First-principles data

NaGaSe2 in I-42d, (101) surface / r2SCAN / specific surface energy: 0.39 J/m^2
barium zinc orthosilicate (BaZnSiO4) in No. 173, (11-21) slab / r2SCAN (remark: perhaps lowered by a distortion) / specific surface energy: 1.13 J/m^2
BaNb3O6 in No. 193, (0001) slab / r2SCAN / specific surface energy: 0.96 J/m^2
K3La2Cd4As3Se4 in P-3m1, (01-13) surface / r2SCAN / specific surface energy: 0.41 J/m^2
SrPbSe2 in Fd-3m, (100) surface / r2SCAN / specific surface energy: 0.31 J/m^2
ReIrSi2 in P21, (10-1) surface / r2SCAN / specific surface energy: 2.02 J/m^2
kesterite-type copper cadmium tin sulfide, (123) slab / r²SCAN+rVV10 (remark: may be polar) / specific surface energy: 0.66 J/m^2
LaIr in No. 63, (111) slab / r²SCAN+rVV10 / specific surface energy: 1.20 J/m^2